Calculated properties

Rb2NaNbS4 [P-1]
functional: r2SCAN+rVV10
absolute value of the nuclear quadrupole coupling constant of niobium: 18.9 MHz
highest ν_NQR(Nb): 3.03 MHz

V2PdGa [P4/mmm, no. 123]
functional: r2SCAN meta-GGA
absolute value of the nuclear quadrupole coupling constant of palladium: 173 MHz
highest ν_NQR(Pd): 52.0 MHz
electric field gradient Vzz at Ga: -4.97 ×10²¹ V/m²
Ga-site field-gradient asymmetry parameter: 0.00
absolute value of the nuclear quadrupole coupling constant of gallium: 20.5 MHz
highest ν_NQR(Ga): 10.3 MHz

BaLaRuIn2 [P4/mmm, no. 123]
functional: r2SCAN meta-GGA
absolute value of the nuclear quadrupole coupling constant of ruthenium: 134 MHz
highest ν_NQR(Ru): 40.2 MHz
electric field gradient Vzz at In: -27.0 ×10²¹ V/m²
In-site field-gradient asymmetry parameter: 0.73
absolute value of the nuclear quadrupole coupling constant of indium: 504 MHz
highest ν_NQR(In): 80.2 MHz

CsH2BrF8 [C2/m, no. 12]
functional: r2SCAN meta-GGA
absolute value of the nuclear quadrupole coupling constant of hydrogen: 0.248 MHz
highest ν_NQR(H): 0.186 MHz
electric field gradient Vzz at Br: 2.01 ×10²¹ V/m²
Br-site field-gradient asymmetry parameter: 0.08
absolute value of the nuclear quadrupole coupling constant of bromine: 15.0 MHz
highest ν_NQR(Br): 7.49 MHz